* (110) Ag1 In1 Ti2 surface [P4mm, No. 99], 7.0 Å thick layer: DFT-LDA WF 4.42 eV
* (001) rock-salt HfN surface [Fm-3m, No. 225], 9.1 Å thick layer: DFT (PBE) mean NN distance 2.205 Å, geometric slab thickness excluding atomic radii 6.917 Å, smallest interatomic separation 2.140 Å
* (11-20) Li1 Na3 S4 surface [P-6m2, No. 187], 4.3 Å thick layer: HSE06@PBE computed energy band gap 2.78 eV
* (10-10) wurtzite InAs surface [P6_3mc, No. 186], 15.1 Å thick layer: RPBE (remark: doubtful: it includes the strain energy of another functional's geometry) γ_surf 0.34 J/m²; vs measured: InAs (F-43m): surface energy = 0.43 J/m² (single crystal, (110) face, indentation)
* (111) Cu2 Ni1 surface [Fm-3m, No. 225], 9.3 Å thick layer: r2SCAN meta-GGA WF 5.11 eV
* TiTaCo2Si2 [Pmn21], (100) surface, 5.5 Å film: DFT (PBEsol) γ_surf 3.05 J/m²
* Ge1 N4 Si1 Sn1 [Pm, No. 6], neutral vacancy on the tin sublattice (VSn) (site 1 of 2), 28-atom supercell: optB88-vdW (remark: doubtful: the moment doesn't fit the electron count, so bands are partly filled on this k-mesh) computed maximum bandgap in the neighbourhood of the Fermi energy 0.805 eV, computed electronic gap between occupied and empty levels 0.000 eV
* N4 Ti3 Zr1 [C2/m, No. 12]: DFT (PBE) (remark: doubtful: it includes the strain energy of another functional's geometry) ΔE_f -1.90 eV per atom